gas-phase dissociative ionization e⁻ + CoCp(CO)(SMe2) → Co(CO)(SMe2) + Cp⁺ + 2 e⁻ by PBE0-D3(BJ)//ωB97X-D3(BJ) (remark: not checked against measurements; the double hybrid and the other functionals disagree; a ground state's spin is unsure) => reaction threshold energy from thermochemistry at 0 K 11.28 eV
gaseous InMe2(NC4H8), name: dimethyl(pyrrolidino)indium by G0W0@ωB97X-D3(BJ)//ωB97X-D3(BJ) (remark: not checked against measurements) => electron binding energy of occupied level 14, numbered downward from the highest with degenerate levels taken together 21.5 eV, electron binding energy of occupied level 15, numbered downward from the highest with degenerate levels taken together 22.7 eV, electron binding energy of occupied level 16, numbered downward from the highest with degenerate levels taken together 23.0 eV, electron binding energy of occupied level 17, numbered downward from the highest with degenerate levels taken together 23.7 eV, electron binding energy of occupied level 18, numbered downward from the highest with degenerate levels taken together 23.8 eV, electron binding energy of occupied level 19, numbered downward from the highest with degenerate levels taken together 24.0 eV
rutile GeO2 in P42/mnm, Al on Ge's site, net spin 1 μB at charge 0 and 0 μB at charge -1 by HISS (remark: from an extrapolated curve; such values missed their lab check) => reorganisation energy λ for q = 0, starting at the q = -1 equilibrium geometry 1.42 eV, dimensionless Huang–Rhys coupling constant S for the defect relaxing in charge state 0 from its charge -1 geometry 30
vitreous La₂O₃, reaction La-O + HCl → La-Cl + H-O of one molecule with one La-O bond, lowest found in a search over such bonds by rev-vdW-DF2 on r²SCAN+rVV10 geometries (remark: the same calculation in r2SCAN+rVV10 missed its lab check on reaction energies; a learned potential made the glass; the search is unsure in glasses with a metal; the attacked bond doesn't fully break) => reaction energy relative to the gas-phase molecule and the pristine glass (negative = exothermic) -2.57 eV